DFT results

* CuAl3As2Se2 (P-4m2), H_i defect: r2SCAN with HSE06 band edges (+1/−1) transition level above the valence band 0.87 eV, (+1/−1) transition level below the conduction band 1.16 eV